DFT (r2SCAN) gives AlMg14La (space group P-6m2) a ρλ product along the least favorable axis of 30.5 ×10⁻¹⁶ Ω m².
DFT (r2SCAN) predicts that CuRh2Sr2 (space group Immm) has a ρλ product along the least favorable axis of 58.5 ×10⁻¹⁶ Ω m².
DFT (r2SCAN) predicts that Sn4PtRh (space group P4/mmm) has a ρλ product along the least favorable axis of 17.5 ×10⁻¹⁶ Ω m².
DFT (r2SCAN) gives Sc5CAs2 (space group Pbam) a ρλ product along the least favorable axis of 58.0 ×10⁻¹⁶ Ω m².
DFT (r2SCAN) predicts that Th2PbN2 (space group I4/mmm) has a ρλ product along the least favorable axis of 84.8 ×10⁻¹⁶ Ω m².
r²SCAN+rVV10 predicts that La4Sb3Se (space group P2/c) has a ρλ product along the least favorable axis of 36.6 ×10⁻¹⁶ Ω m².
DFT (r2SCAN) gives V4CNS2 (space group P-3m1) a ρλ product along the least favorable axis of 92.4 ×10⁻¹⁶ Ω m².
DFT (r2SCAN) gives Zn4AuIr3 (space group I4/mmm) a ρλ product along the least favorable axis of 12.2 ×10⁻¹⁶ Ω m².
DFT (r2SCAN) gives Cu4MgCa2Ge3 (space group P-4m2) a ρλ product along the least favorable axis of 14.9 ×10⁻¹⁶ Ω m².
r²SCAN+rVV10 predicts that SnAu2Te3 (space group P-3m1) has a ρλ product along the least favorable axis of 19.0 ×10⁻¹⁶ Ω m².
r²SCAN+U gives Ag3FeCl2F6 (space group C2/m) a ρλ product along the least favorable axis of 228 ×10⁻¹⁶ Ω m² and a spin polarization of the current of 6 %.
DFT (r2SCAN) gives AgPt3Ba2Si4 (space group P-4m2) a ρλ product along the least favorable axis of 38.1 ×10⁻¹⁶ Ω m².
DFT (r2SCAN) predicts that Ag6Pt2Pd (space group C2/m) has a ρλ product along the least favorable axis of 16.1 ×10⁻¹⁶ Ω m².
DFT (r2SCAN) predicts that Ga2Ir4MgSc (space group P4/mmm) has a ρλ product along the least favorable axis of 18.7 ×10⁻¹⁶ Ω m².
DFT (r2SCAN) predicts that Ga3Au4MgSr2 (space group P-4m2) has a ρλ product along the least favorable axis of 22.5 ×10⁻¹⁶ Ω m².
DFT (r2SCAN) predicts that Bi2Rh3La (space group P21/m) has a ρλ product along the least favorable axis of 38.9 ×10⁻¹⁶ Ω m².